DFT results

1. cubic Mn4Be3Si3O12Te (P-43n, cubic): r2SCAN+U ΔE to next VB (same spin) 0.00 eV
2. monoclinic C12H12Br2N8 (C2/c, monoclinic): r²SCAN band gap Eg neglecting spin-orbit coupling (r2SCAN) 3.46 eV